Calculated properties

According to r2SCAN+rVV10, trigonal InGa₃P₄ (space group P3m1) (-3% biaxial strain in the (10-10) plane, other dimensions held) has a mean distance to the nearest neighbour of 2.323 Å, a shortest distance from In to its first shell of neighbours of 2.429 Å and a longest distance from In to its first shell of neighbours of 2.473 Å. According to B3PW91, CuBiO2 (space group Pma2) (at 10 GPa) (remark: doubtful) has a theoretical smallest direct gap of 1.403 eV. According to PBEsol, Li3PO4 (space group P-43m) has a formation energy of -2.44 eV/atom. Experiment gives Li3PO4 (phase not stated) a formation enthalpy of -2095.8 kJ/mol (298.15 K). According to LDA, hexagonal La₅Bi₃ (space group P6₃/mcm) (remark: doubtful: it includes the strain energy of another functional's geometry) has a formation energy of -0.90 eV/atom. According to PBEsol, monoclinic Sr₂Ni₆Sn (space group C2/m) (-0.5% uniaxial strain along [100]) has a volume of 16.2 Å³/atom. At the PBEsol level, CsRbNiC2 (space group P-6m2) shows a theoretical smallest direct gap of 0.681 eV. According to PBEsol, tetragonal AuBSe₂ (space group I-42d) (remark: doubtful) has a mean electronic relative permittivity of 13.43 and a long-wavelength refractive index (mean over directions) of 3.665. At the PBEsol level, MgHg2Te3 (space group Imm2) shows a volume of 34.2 Å³/atom.